Calculated properties

r²SCAN+rVV10 with HSE06 band edges gives MgBr<sub>2</sub>(0001) grown on InGaO<sub>3</sub>(10-10), coincidence cell 3 a valence-band edge of the film above that of the substrate of -0.837 eV and a conduction-band edge of the film above that of the substrate of 1.33 eV.
r²SCAN+rVV10 with HSE06 band edges gives Fd-3m Si(110) on C2/c SnNb2O6(100) a valence-band edge of the film above that of the substrate of 0.268 eV and a conduction-band edge of the film above that of the substrate of -1.10 eV.
r²SCAN+rVV10 with HSE06 band edges predicts that WSe<sub>2</sub>(0001) grown on InGaO<sub>3</sub>(0001) has a valence-band edge of the film above that of the substrate of 2.67 eV and a conduction-band edge of the film above that of the substrate of 0.786 eV.
r²SCAN+rVV10 with HSE06 band edges predicts that NaCl(110) grown on AgGaS<sub>2</sub>(101) has a valence-band edge of the film above that of the substrate of -2.19 eV and a conduction-band edge of the film above that of the substrate of 2.22 eV.
r²SCAN+rVV10 with HSE06 band edges predicts that KZnF<sub>3</sub>(110) grown on GaAs(110) has a valence-band edge of the film above that of the substrate of -5.03 eV and a conduction-band edge of the film above that of the substrate of 0.0399 eV.
r²SCAN+rVV10 with HSE06 band edges gives P-3m1 Ba3MgNb2O9(01-11) on Pm-3m BaSnO3(100) a valence-band edge of the film above that of the substrate of -0.0500 eV and a conduction-band edge of the film above that of the substrate of 1.62 eV.
r²SCAN+rVV10 with HSE06 band edges predicts that CaF<sub>2</sub>(110) grown on ZnF<sub>2</sub>(110) has a valence-band edge of the film above that of the substrate of -0.517 eV and a conduction-band edge of the film above that of the substrate of 2.82 eV.
r²SCAN+rVV10 with HSE06 band edges predicts that LiI(100) grown on Y<sub>2</sub>O<sub>3</sub>(110) has a valence-band edge of the film above that of the substrate of 1.37 eV and a conduction-band edge of the film above that of the substrate of 0.654 eV.